Simulation summary

DFT-r2SCAN predicts that In segregant at the N-terminated Cu(111)/WC-type TaN(0001) coincidence interface (interfacial solute density of one atom per 0.66 nm², 4:3 surface cells in coincidence at 30°, TaN side strained by -0.6% and -0.6%) (remark: not checked against measurements; an idealized interface, with no sites tried inside the TaN) has a minimum segregation energy over all sites, relative to a substitutional site in bulk Cu (negative if bound) of 0.01 eV.
DFT-r2SCAN gives interstitial Si in HfZrO4 (P21) (an ordered alloy) a shortest Si–O bond length, q = +4 of 1.75 Å, a shortest Si–O bond length, q = +2 of 1.73 Å, a shortest Si–O bond length, q = 0 of 1.71 Å and a shortest Si–O bond length, q = -2 of 1.76 Å.
DFT-PBEsol predicts that interstitial titanium diffusion in beta-silicon nitride (path: the lowest for long-range travel along one line, charge +2) (remark: the supercell may bias an open shell's anisotropy; not checked against measurements) has a minimum eigenvalue of ΔPij = Pij(saddle) − ⟨Pij(ground state)⟩, averaged over orientations, P being the elastic dipole tensor (positive for expansion) of -4.0 eV, a second-largest eigenvalue of the migration dipole tensor P_sad − ⟨Pgs⟩, ground state averaged over its orientations, positive sign for dilation of -2.9 eV and a maximum eigenvalue of the elastic dipole difference P_saddle − ⟨Pgs⟩, with ⟨ ⟩ the average over orientations (positive = expansive) of 6.5 eV.
CCSD(T)//PBE0-D3(BJ) predicts that the gas-phase reaction MoCpH(CO)3 + H2 → MoH2(CO)3 + CpH (remark: not checked against measurements) has a molar enthalpy of reaction, Δ_rH_m, at 298 K of 331.6 kJ mol⁻¹.
DFT-r2SCAN gives Sc-substituted polar orthorhombic Hf₀.₅Zr₀.₅O₂ with Sc on 6.25% of cation sites and 1.56% of the O sites vacant to compensate it ((111) thin film under +2% biaxial strain, one quasirandom Hf₁₅Zr₁₅Sc₂O₆₃ supercell) (remark: not checked against measurements) a mean strain-clamped static permittivity, electronic plus ionic of 26.8, an ε⊥ (static, normal to the film plane, fixed strain) of 24.9, a ⟨ε∞⟩ of 4.81, a clamped static relative permittivity along a (long axis) of 21.5, a low-frequency dielectric constant along [010], clamped cell of 28.3 and an εcc(0) at fixed strain, c being the polar axis of 30.7.
ωB97M-V//r2SCAN+rVV10 gives the reaction O-H* + Ru(tmm)(CO)3 → O-Ru(CO)3(tmm·H)* (Ru(tmm)(CO)3 = tricarbonyl(trimethylenemethane)ruthenium) at a full inhibitor layer of butanethiol (bound by BuSH + OH* → C4H9S* + H2O; 3.0 per nm²) on hydroxylated monoclinic ZrO₂ (-111) surface with a bridging OH density of 4.5 nm⁻² (slab cell with a surface area of 1.33 nm²) (remark: not checked against measurements; other bonds change too) a reaction energy from the separated reactants to the adsorbed products of 0.06 eV.
HSE06//r2SCAN+rVV10 gives the reaction HF(g) → HF(surface, split or whole) on amorphous HfO₂ surface with an initial OH density of 6.7 nm⁻², after uptake of 1.7 HF nm⁻² (A = 1.20 nm² per surface cell) (remark: not checked against measurements; a rebuilt layer, which a real surface needn't reach; one patch of a glass that a learned potential made) a mean reaction energy between zero coverage and this coverage of -1.43 eV and a mean differential reaction energy over the coverage step from 0.8 per nm² to this coverage of -1.45 eV.
HSE06-D3//r2SCAN+rVV10 gives pyridine adsorbed on Si(110), with one H on each top Si atom (coverage 0.80 per nm², intact) (remark: not checked against measurements) a ΔE_ads (negative means binding) of -0.43 eV.
DFT-r2SCAN gives an In atom (with a share of the trapped electrons; neighbours O at 2.12, 2.14, 2.22, 2.31 and 2.52 Å; nearest metal Ga at 2.60 Å; 4.31 Å from the defect) at interstitial H (charge -1; as a hydroxyl; nearest metals Ga at 2.4 Å, In at 2.5 Å, Ga at 2.8 Å, Ga at 2.9 Å and In at 3.0 Å) in amorphous In-Ga-Zn oxide (In:Ga:Zn = 1:2:1) (remark: a learned potential made the glass; it may ionize in a larger cell; metals trap two of the electrons, and in HSE06 such forms are almost never as stable as charge +1; includes a lasting rearrangement of the glass) a defect-induced increase in the s-electron population of the atom's sphere of 0.08.
DFT (LDA) gives LaAlO₃ in its perovskite form ((001) film at +2% biaxial strain, space group Imma, pseudocubic axes a ≤ b) (remark: the same calculation in r2SCAN+rVV10 missed its lab check; r2SCAN+rVV10 missed a lab check of how strain shifts anatase's soft mode) a soft-mode wavenumber along a of 154 cm⁻¹, a soft phonon frequency for polarization along b of 154 cm⁻¹, a frequency of the c-polarised soft phonon of 177 cm⁻¹, a soft-mode share of the a-axis lattice permittivity of 0.48, a soft-mode fraction of the ionic dielectric tensor component ε_ion,bb of 0.48 and a fractional soft-mode contribution to ε_ion along c of 0.79.
rev-vdW-DF2 gives N₂H₄* dissociation to NH₂NH* + H* on NH/Rh(111) with 4.0 NH species/nm² (lateral cell area: 1.01 nm²) (remark: this method missed its lab check on clean surfaces' barriers; any barrier to entering the layer is left out) an ETS − E(gas-phase reactant) of -0.40 eV.
r2SCAN+rVV10 predicts that the etch reaction Co(s) + 3 PF3(g) → Co(PF3)3(g) of bulk Co (P63/mmc) has an energy change of the overall reaction per etched atom of 0.20 eV.
harmonic transition-state theory on RPBE//rev-vdW-DF2 predicts that WOF₄* + BH₂* → WOF₃* + BH₂F* on W(110) has a log₁₀(k1/s⁻¹), forward step, per site with θ = 1 for each adsorbed reactant, T = 200 °C of 3.0, a log₁₀(k1/s⁻¹), forward step, per site with θ = 1 for each adsorbed reactant, T = 300 °C of 4.6, a log₁₀(k1/s⁻¹), forward step, per site with θ = 1 for each adsorbed reactant, T = 400 °C of 5.8 and a log10 of the site-normalized backward rate constant in s⁻¹ at unit coverages, 300 °C of -0.9.
DFT-r2SCAN gives wurtzite AlN co-doped with Ca (4.17% of cation sites) and Si (4.17% of cation sites) (fully relaxed, one Al₄₄Ca₂Si₂N₄₈ SQS, uniform switching through the layered hexagonal (P6_3/mmc) structure) (remark: not checked against measurements) a polarisation switching barrier of 257.4 meV per formula unit, an energy difference between the reversed and initial states at fixed dopant positions of 2.5 meV per formula unit and a half the switched polarization along c of 133.4 μC cm⁻².
ωB97X-D3(BJ) predicts that gaseous GaOBr⁻ (doublet, anion of: bromooxogallium) has a Ga–O distance of 1.713 Å, a Ga–Br distance of 2.484 Å and a Br–Ga–O angle of 125 deg.
HSE06 on r2SCAN geometries predicts that a Zn atom (bonded to 4 O; 2.01 Å from the defect) at an O vacancy holding one H (charge -1; as H on metal; the missing O was bonded to 1 Ga and 3 Zn; nearest metals Zn at 1.8 Å, Zn at 1.9 Å, Zn at 2.0 Å, Ga at 3.0 Å and In at 3.3 Å) in InGaZnO₄ in the amorphous state (remark: such values missed their lab check; a learned potential made the glass; it may ionize in a larger cell; metals trap two of the electrons, and in HSE06 such forms are almost never as stable as charge +1) has a C_Q (e²qQ/h) of ⁶⁷Zn of 25.0 MHz.
B2GP-PLYP-D3(BJ)//ωB97X-D3(BJ) predicts that gaseous BH2(NMe2) (name: (dimethylamino)borane) has an ionization energy without geometry relaxation of 9.63 eV.
r2SCAN+rVV10 predicts that the etch step (*O)SiF3 + HF(g) → *OH + SiF4(g) (HF breaking the last Si-O back bond; once the site has reacted with 2 HF; the site also has a dative bond to *NH2) on amorphous Si₂N₂O surface with 1.7 NH₂/nm², 3.4 OH/nm² and 3.4 NH/nm² (at the Si that starts bonded to F at 1.64, F at 1.64, F at 1.67, N at 1.75 and O at 1.77 Å, whose 1.77 Å bond breaks, 1.18 nm² cell) (remark: not checked against measurements; one patch of a glass that a learned potential made; one site of one small amorphous model; the reference surface relaxed to a lower form; the surface is metastable, as it has a lower form) has an E_ads of the reactant (negative if bound) of -0.74 eV and a ΔE on going from isolated reactants to isolated products at the preferred site among those tested of -0.41 eV.
PBE0-D3(BJ)//ωB97X-D3(BJ) predicts that gas-phase MoSCl fragmenting into MoCl and atomic sulfur (remark: not checked against measurements) has a dissociation energy at 0 K of 4.31 eV.
PBEsol on rescaled r2SCAN geometries gives an unsupported 0.49-nm-thick nanosheet with (11-20) faces, made of molybdenum phosphide (MoP) (No. 187) (d = 3 ML, current parallel to [0001], T = 300 K) (remark: not checked against measurements) a ballistic conductance normalised to width of 1.92 G₀/nm, a ballistic conductance per unit area of 0.308 ×10¹⁵ S/m², a bulk-normalized ballistic conductance per area of 0.407 and a σ/σ_bulk (same constant τ) of 0.269.
PBEsol ΔSCF on r2SCAN geometries gives Si on P's site in zinc-blende InP (F-43m) (charge -1, atom: Si with 4 In at 2.53 Å, part of the defect) (remark: such values missed their lab check; one k-point can split like atoms by about 0.3 eV; the frozen core may make Si's shifts 10 to 20% too large) a Si 2p core-level binding energy shift relative to substitutional Si on the In site in charge state +1 of -3.04 eV.
DFT-r2SCAN predicts that amorphous Ga-Zn-O (Ga:Zn = 1:2) (remark: a learned potential made the glass) has a share of linked metal-oxygen polyhedra that share a corner of 89 %, a share of linked metal-oxygen polyhedra that share an edge of 11 % and a share of linked metal-oxygen polyhedra that share a face of 0 %.
DFT-PBEsol predicts that a defect pair of a vacant nickel site and manganese substituting for nickel in MnP-type nickel monosilicide (in the lowest-lying minimum on its diffusion path) (remark: not checked against measurements) has a m_loc (solute) of 0.8 Bohr magnetons and a ΔM_tot (defective minus pristine cell) of 0.8 Bohr magnetons.
DFT-r2SCAN gives antipolar orthorhombic (Pbca) HfO₂ doped with 75 cat.% Zr (no applied stress, one SQS realization with cell contents Zr₂₄Hf₈O₆₄) a shortest lattice parameter of the pseudocubic cell of 5.035 Å, a middle pseudocubic lattice parameter of 5.089 Å and a longest pseudocubic lattice parameter of 5.259 Å.
a collision-limit estimate on PBE0-D3(BJ) predicts that the gas-phase reaction SnMe3(NEtMe) → SnMe3 + NEtMe (remark: not checked against measurements) has a log10 of the upper-bound first-order rate constant (s⁻¹) in the high-pressure limit at 200 °C of -7.8, a log10 of the upper-bound first-order rate constant (s⁻¹) in the high-pressure limit at 300 °C of -3.0 and a log10 of the upper-bound first-order rate constant (s⁻¹) in the high-pressure limit at 400 °C of 0.3.
scalar-relativistic CCSD(T) predicts that a free pair of neutral sodium and palladium atoms (lowest-energy electronic solution found, classical scattering integral over the repulsive part of the pair potential, energy as ECM) (remark: not checked against measurements) has an elastic momentum-transfer cross section Qm at 100 eV of 3.41 Å².
harmonic transition-state theory on optB88-vdW//rev-vdW-DF2 gives the reaction Mo(NH3)(CO)2* → Mo(NH2)(CO)2* + H* on Mo/N-terminated β-Mo2N(001) (remark: the same calculation in rev-vdW-DF2 missed its lab check on barriers; the surface itself rearranges) a log10(kf/s⁻¹) at 200 °C of 1.5, a log10(kf/s⁻¹) at 300 °C of 3.2, a log10(kf/s⁻¹) at 400 °C of 4.4 and a log10 of the site-normalized backward rate constant in s⁻¹ at unit coverages, 300 °C of -1.9.
RPBE//r2SCAN+rVV10 predicts that the reaction CH3* + H* → CH4(g) (recombinative desorption) at neighbouring atoms of two dimers in one row (Si-CH3 and Ge-H) on otherwise hydrogen-terminated Si(001) 2x1 surface (lateral cell area of 2.36 nm²) (remark: r2SCAN+rVV10 missed its lab check on barriers; a state with two lone dangling bonds may have a lower, spin-polarized form) has a ΔE‡ of 2.58 eV and an activation energy of the reverse reaction starting from the adsorbed products of 1.16 eV.
DFT-r2SCAN gives beryllium substituting for indium in bixbyite indium(III) oxide (at the In site with 6 O neighbors (average distance 2.19 Å), spin moment 2 μB in the +1 charge state and 1 μB in the 0 charge state) (remark: the same atoms are lower as another defect; from an extrapolated curve; such values missed their lab check) an energy released on relaxing charge state +1 from the equilibrium geometry of charge state 0 to its own of 0.56 eV and a Huang–Rhys factor on the q = +1 potential energy surface, starting from the q = 0 structure of 17.
HSE06 on r2SCAN geometries gives a Ga atom (bonded to 4 O at 1.78 to 1.88 Å) in Ga₂O₃ in the amorphous state (defect-free, melt-quenched sample 3) (remark: such values missed their lab check; a learned potential made the glass; the sign means little, as η is near 1) a ⁷¹Ga C_Q of 17.6 MHz.
harmonic transition-state theory on rev-vdW-DF2 predicts that CH₃C(CH₂)OH_ads → CH₃C(CH)OH_ads + H_ads on silicon-terminated CoSi₂(111) (remark: this method missed its lab check on barriers) has a log10(kf/s⁻¹) at 200 °C of 8.4, a log10(kf/s⁻¹) at 300 °C of 9.1, a log10(kf/s⁻¹) at 400 °C of 9.6, a log10 of the site-normalized backward rate constant in s⁻¹ at unit coverages, 300 °C of 6.9 and a common logarithm of the reaction probability per molecule striking the surface from the gas at 300 °C of -0.8.
ωB97X-D3(BJ) gives gaseous n-C3F7OCH3 (name: heptafluoropropyl methyl ether) an energy of zero-point vibrations of 2.257 eV.